First-principles data

Zr4C3O (Pm-3m) by phonons alone in PBEsol, at 300 K => electron MFP at 300 K 8.0 nm